Simulation summary

compound  case  functional  remark  result
amorphous SiO$_2$ surface bearing 4.1 OH groups per nm²  reaction OctSH → C8H17S* + H* (by S-H scission, opening one of the surface's Si-O bonds; OctSH = 1-octanethiol), 10 Pa gas pressure, 2.90 nm² cell  transition-state theory on rev-vdW-DF2//r2SCAN+rVV10  this method missed its lab check on sticking probabilities; a lower path may exist; one patch of a glass that a learned potential made; the product can fall back, so it assumes a further step that takes 1 s; the slab has a lower form; with estimated vibrations  log10 of the site-normalised net rate (s⁻¹) at 150 °C, parallel reactions not considered -13.4; log10 of the site-normalised net rate (s⁻¹) at 250 °C, parallel reactions not considered -13.8; log10 of the site-normalised net rate (s⁻¹) at 350 °C, parallel reactions not considered -14.1; log10 of the site-normalised net rate (s⁻¹) at 450 °C, parallel reactions not considered -14.2
bare Ru(0001) surface  reaction [CH3O3S]* + HfCl4 → Cl* + [CH3O3S]HfCl3* at a full inhibitor layer of methanesulfonic acid (bound by MeSO3H → CH3SO3* + ½ H2; 5.7 per nm²), 10 Pa gas pressure, 1.57 nm² cell  transition-state theory on rev-vdW-DF2//r2SCAN+rVV10  not checked against measurements; from a constrained structure, not a true saddle; the product can fall back, so it assumes a further step that takes 1 s; the top may be a constrained point on the way into the layer; with estimated vibrations  log10 of the site-normalised net rate (s⁻¹) at 150 °C, parallel reactions not considered -6.7; log10 of the site-normalised net rate (s⁻¹) at 250 °C, parallel reactions not considered -5.9; log10 of the site-normalised net rate (s⁻¹) at 350 °C, parallel reactions not considered -6.9
amorphous Si3N4 with 4.3 NH2 and 4.3 NH per nm², carrying the product of Mo(C6H6)2 → Mo(C6H6)* + C6H6  reaction Mo(C6H6)* + H2 → MoH(C6H6)* + H* (with that H on an atom that held the fragment, with further changes of bonds), 10 Pa gas pressure, 1.16 nm² cell  transition-state theory on rev-vdW-DF2//r2SCAN+rVV10  not checked against measurements; a lower path may exist; includes a rearrangement of the surface; its edge-sharing tetrahedra may be unusually reactive; one patch of a glass that a learned potential made; other bonds change too; the adsorbed molecule has a nearly broken bond; the precursor's own reaction is doubtful; the product can fall back, so it assumes a further step that takes 1 s; the slab has a lower form  log10 of the site-normalised net rate (s⁻¹) at 150 °C, parallel reactions not considered -11.9; log10 of the site-normalised net rate (s⁻¹) at 250 °C, parallel reactions not considered -11.4; log10 of the site-normalised net rate (s⁻¹) at 350 °C, parallel reactions not considered -11.3; log10 of the site-normalised net rate (s⁻¹) at 450 °C, parallel reactions not considered -11.2
amorphous Al$_2$O$_3$ surface bearing 7.2 OH groups per nm²  reaction O-H* + Mo(PhEt)2 → O-Mo(PhEt)(PhEt·H)* (Mo(PhEt)2 = bis(ethylbenzene)molybdenum) at a full inhibitor layer of (dimethylamino)trimethylsilane (bound by SiMe3(NMe2) + H* → SiC3H9* + C2H7N; 2.7 per nm²), less one molecule per cell,, 10 Pa gas pressure, 1.11 nm² cell  transition-state theory on optB88-vdW//r2SCAN+rVV10  not checked against measurements; crowded by its periodic images; one patch of a glass that a learned potential made; the product can fall back, so it assumes a further step that takes 1 s; the slab has a lower form; with estimated vibrations  log10 of the site-normalised net rate (s⁻¹) at 150 °C, parallel reactions not considered -15.1; log10 of the site-normalised net rate (s⁻¹) at 250 °C, parallel reactions not considered -15.2; log10 of the site-normalised net rate (s⁻¹) at 350 °C, parallel reactions not considered -15.4
bare W(110) surface  reaction HfCl4 → HfCl3* + Cl* at a full inhibitor layer of trichloro(propyl)silane (bound by Si(nPr)Cl3 → SiC3H7* + 3 Cl*; 1.3 per nm²), less one molecule per cell,, 10 Pa gas pressure, 1.48 nm² cell  transition-state theory on r2SCAN+rVV10  not checked against measurements; the product can fall back, so it assumes a further step that takes 1 s; with estimated vibrations  log10 of the site-normalised net rate (s⁻¹) at 150 °C, parallel reactions not considered 0.2; log10 of the site-normalised net rate (s⁻¹) at 250 °C, parallel reactions not considered 0.2; log10 of the site-normalised net rate (s⁻¹) at 350 °C, parallel reactions not considered 0.3
amorphous HfO$_2$ surface bearing 6.7 OH groups per nm²  reaction O-[C4H12NSi]* + HfCl4 → O-HfCl3* + [C4H12NSi]Cl at a full inhibitor layer of bis(dimethylamino)dimethylsilane (bound by SiMe2(NMe2)2 + H* → SiC4H12N* + C2H7N; 1.7 per nm²), 10 Pa gas pressure, 1.19 nm² cell  transition-state theory on ωB97M-V//r2SCAN+rVV10  not checked against measurements; an unconfirmed saddle; one patch of a glass that a learned potential made; with estimated vibrations  log10 of the site-normalised net rate (s⁻¹) at 150 °C, parallel reactions not considered -26.5; log10 of the site-normalised net rate (s⁻¹) at 250 °C, parallel reactions not considered -18.9; log10 of the site-normalised net rate (s⁻¹) at 350 °C, parallel reactions not considered -13.8
bare Mo(110) surface  reaction Mo(NtBu)2(NMe2)2 → Mo(NtBu)(NMe2)2* + NtBu* (Mo(NtBu)2(NMe2)2 = bis(tert-butylimido)bis(dimethylamido)molybdenum) at a full inhibitor layer of 3-hexyne (bound by hexyne → C6H9* + ½ H2; 3.3 per nm²), less one molecule per cell,, 10 Pa gas pressure, 1.54 nm² cell  transition-state theory on r2SCAN+rVV10  not checked against measurements; a higher saddle may lie on the way; from a constrained structure, not a true saddle; the inhibitors move aside, over an unknown barrier; the product can fall back, so it assumes a further step that takes 1 s; with estimated vibrations  log10 of the site-normalised net rate (s⁻¹) at 150 °C, parallel reactions not considered -29.5; log10 of the site-normalised net rate (s⁻¹) at 250 °C, parallel reactions not considered -25.1; log10 of the site-normalised net rate (s⁻¹) at 350 °C, parallel reactions not considered -22.9
bare Cu(111) surface  reaction Hf(NMe2)4 → Hf(NMe2)3* + NMe2* (Hf(NMe2)4 = tetrakis(dimethylamido)hafnium) at a full inhibitor layer of 1-octanethiol (bound by OctSH → C8H17S* + ½ H2; 6.1 per nm²), 10 Pa gas pressure, 1.48 nm² cell  transition-state theory on r2SCAN+rVV10  not checked against measurements; a structure isn't fully relaxed; a surface atom is drawn up, over an unknown barrier; from a constrained structure, not a true saddle; its electronic state is in doubt; the final products' energy is unknown; with estimated vibrations  log10 of the site-normalised net rate (s⁻¹) at 150 °C, parallel reactions not considered -50.6; log10 of the site-normalised net rate (s⁻¹) at 250 °C, parallel reactions not considered -42.0; log10 of the site-normalised net rate (s⁻¹) at 350 °C, parallel reactions not considered -36.1